Computed values

| compound | space group | system | method | remark | result |
|---|---|---|---|---|---|
| Fe-Ru-Co-Al compound Fe2Ru3CoAl6 | Amm2 | - | r2SCAN | - | DOS within ~0.4 eV of E_F 0.406 states/eV per atom; spin polarization ratio near the Fermi energy -44.87 %; highest spin magnetic moment among all atomic sites 2.343 μB; mixing energy relative to Fe5CoAl6 and Ru5CoAl6 in the Cmmm structure -27.27 meV atom⁻¹ |
| EuPdGe3 (europium palladium germanide) | I4mm | (1 0 0) surface, film thickness 6.6 Å | r2SCAN | - | magnetic moment per atom 1.42 μB per atom |
| Ir-Co compound Ir3Co | C2/m | palladium substituting for iridium (next to 3 Co and 9 Ir), 1 out of 27 | r2SCAN | doubtful: it includes the strain energy of another functional's geometry | substitutional energy 0.35 eV |
| ordered Sn0.5Ge0.5SSe | P2_1/m | gallium substituting for tin, 1 out of 4 | r²SCAN+rVV10 | doubtful: the moment doesn't fit the electron count, so bands are partly filled on this k-mesh | net spin magnetic moment per cell 0.778 μB; highest spin magnetic moment among all atomic sites 0.177 μB |
| La2Co3CuAs4 (lanthanum cobalt copper arsenide) | P-4m2 | - | PET-OMat-S (machine-learned potential) | - | formation energy from the elements -0.74 eV/atom |
| Ca2RhIr3Sn4 | P-4m2 | neutral Ir vacancy (4-fold site), 30-atom cell | HISS | - | DOS within ~0.4 eV of E_F 0.364 states/eV per atom |
| ScAgHfSe4 (scandium silver hafnium selenide) | Imma | - | r2SCAN | - | formation energy from the elements -1.41 eV/atom |
| ordered Hf0.2Zr0.7Ti0.1Zn | I4mm | - | HSE06 | doubtful: it includes the strain energy of another functional's geometry | formation energy from the elements -0.26 eV/atom |
| Ba-Cu-Al compound BaCu2Al | P6_3/mmc | (10-10) surface, film thickness 7.4 Å | HSE06 | doubtful: it includes the strain energy of another functional's geometry | E_surf 0.98 J/m² |
| Y-Cu-Ga compound Y3Cu8Ga | Cm | silver substituting for copper (site 2 of 4), 1 out of 24 | PBEsol | - | DOS within ~0.4 eV of E_F 0.547 states/eV per atom |
| Pt8Ge (platinum germanide) | I4/mmm | (1 0 0) surface, film thickness 4.1 Å | PBEsol | - | E_surf 2.37 J/m² |
| ordered Cs0.5Rb0.5NaS | P4mm | lithium substituting for sodium, 1 out of 8 | LDA | - | computed maximum bandgap in the neighbourhood of the Fermi energy 2.130 eV; computed energy gap between occupied and unoccupied states 2.130 eV |
| Hf-Pt-Pd compound HfPtPd2 | P4/mmm | copper substituting for palladium, 12.5% Cu doping | r2SCAN | - | DOS within ~0.4 eV of E_F 0.601 states/eV per atom |
| ZrHfCGe | P-6m2 | neutral zirconium antisite on the hafnium site, 32-atom host supercell, chemical potentials taken from the elemental phases | vdW-DF3-opt1 | doubtful: it includes the strain energy of another functional's geometry | energy of formation -0.02 eV |
| ordered Sn4BiAs1.5P0.5 | Pm | - | MACE-MPA-0 (machine-learned potential) | - | bulk modulus 43 GPa |
| GaMn4C2As | P-6m2 | - | PBEsol+DMFT | - | largest screened d-shell local moment in the paramagnetic phase 1.323 μB; maximum short-time (τ = 0) d-shell moment 2.273 μB; quasiparticle mass renormalisation 2.978 |